Computed values

| crystal | space group | system | theory | result |
|---|---|---|---|---|
| SnSiO4 | Cmmm | - | PBE | static dielectric constant 14.0 |
| Rb<sub>4</sub>PCl | P-6m2, #187 | - | PBEsol | formation energy -0.70 eV/atom |
| MoWO6 | P4mm | +0.75% biaxial strain in the (001) plane | r2SCAN | mean in-plane stress, positive in tension 3.304 GPa |
| In<sub>2</sub>GaSb<sub>3</sub> | P3m1, #156 | - | revTPSS | volume 33.0 Å³/atom |
| ZrSiGe<sub>2</sub> | Pmm2, #25 | - | PBEsol | formation energy 0.16 eV/atom |
| HfZr<sub>2</sub>S<sub>3</sub>Se<sub>3</sub> | P3m1, #156 | - | GW (G0W0 from PBE) | calculated smallest direct gap 2.113 eV |
| NbV<sub>4</sub>Pd<sub>4</sub>P<sub>4</sub> | I4/m, #87 | - | PBE | formation energy -0.60 eV/atom |
| Nb4Pt3P8 | P-4m2 | - | BLYP | density of states within about 0.4 eV of the Fermi level 0.465 states/eV per atom |